{"compound": "PrNi5", "space_group": "P6/mmm, no. 191", "method": "LAK", "a [Å]": 5.059, "lattice parameter c [Å]": 3.999, "experiment": "a = 4.968, c = 3.973 Å (D2d)"}